* AgScZr2 [Pmm2]: OFR2 density of states within about 0.2 eV of the Fermi level 1.197 states/eV per atom, mean Fermi velocity 2.240 10⁵ m/s